LiLa2RuO6 in C2/m, monoclinic
functional: optB88-vdW
total magnetic moment per atom: 0.3 μB/atom

Co4NiCu in P3m1, trigonal
functional: LDA
total magnetic moment per atom: 1.1 μB/atom

Hf9Fe6CoIn14 in Fm-3m, cubic
functional: GGA-PBE
total magnetic moment per atom: 0.0 μB/atom

KNiSbBr2Cl4 in C2, monoclinic
functional: SCAN+rVV10
total magnetic moment per atom: 0.2 μB/atom